Simulation summary

When the Hf-Zr pair (HfAl–ZrAl) in wurtzite AlN (P6₃mc, No. 186) (charge 0, spin 1, about Cs symmetry, nucleus: Al with 4 N at 1.85 to 1.89 Å, 3.23 Å from the atom with the most spin, mean of 2 alike) is calculated with HSE06 (remark: the ground state is unsure; the isotropic part lacks core polarization), the isotropic component of the aluminum-27 hyperfine interaction is 11.5 MHz and the ²⁷Al anisotropic hyperfine constant b (A∥ = a + 2b) is 0.79 MHz.

When Ca on Al's site next to Ge on Al's site in α-Al2O3 (R-3c) (charge +2, spin 1, about C1 symmetry, nucleus: Al with 6 O at 1.80 to 2.19 Å, 2.19 Å from the atom with the most spin) is calculated with HSE06 (remark: the isotropic part lacks core polarization), the isotropic component of the aluminum-27 hyperfine interaction is -11.4 MHz and the ²⁷Al anisotropic hyperfine constant b (A∥ = a + 2b) is 0.26 MHz.